Simulation summary

Compound	Space group	System	Theory	Remark	Result
SiC (silicon carbide)	No. 216	substitutional N on the Si site at the (111) intrinsic stacking fault, charge state +1, relative to its bulk site on the lower-energy side of the polar fault	PBEsol on rescaled r²SCAN geometries (VASP)	not checked against measurements; uncertain by about 0.01 eV from the potential step across the fault	segregation energy in a hexagonally stacked layer 0.3 Å from the fault centre towards the cation face 0.135 eV; site energy at 2.2 Å from the fault center toward the anion face (hexagonal stacking) 0.280 eV; segregation energy in a cubic-stacked layer 2.8 Å from the fault centre towards the cation face -0.004 eV
Ge (germanium)	No. 227	substitutional Ga on the Ge site at the (111) intrinsic stacking fault, defect charge 0, associated carrier present (high-doping regime), vs. its site in the bulk	PBEsol on rescaled r²SCAN geometries (VASP)	not checked against measurements	site energy at 0.4 Å from the fault center (hexagonal stacking) -0.026 eV; site energy at 2.9 Å from the fault center (hexagonal stacking) -0.028 eV
GaAs (gallium arsenide)	No. 216	Mg_Ga at the (110) APB, after in-plane sliding from the ideal configuration, defect charge -1, with respect to the same defect in the bulk	PBEsol on rescaled r²SCAN geometries (VASP)	not checked against measurements; the reference site may not be converged	site energy at 0.9 Å from the fault center with 1 Ga and 3 As neighbors 0.524 eV; E_seg (3.0 Å from the fault midplane, coordinated by 4 As) -0.098 eV